DFT results

Compound & Symmetry & Case & Theory & Remark & Result \\
\hline
Ti3Cu2 & I4/mmm & (110) surface, 6.5 Å film & HSE & - & computed bandgap energy 0.0 eV \\
tetragonal CTiV & I-4m2, No. 119 & v_C^0 (next to 2 Ti and 4 V), 30 atoms/cell & r²SCAN & doubtful: the average over energy may be far from the value at the Fermi level itself, and can even change the other way & average DOS within approximately ±0.4 eV of the Fermi level 0.640 states/eV per atom \\
monoclinic FeP4Ru & P2/m, No. 10 & V_Ru^0, 24-atom supercell, elemental reference states & MACE-MPA-0+D3(BJ) (machine-learned potential) & - & formation energy 3.6 eV \\
monoclinic Al2S2Se & C2/m, No. 12 & freestanding sheet, 2-layer & LDA & - & ionization energy 6.1 eV \\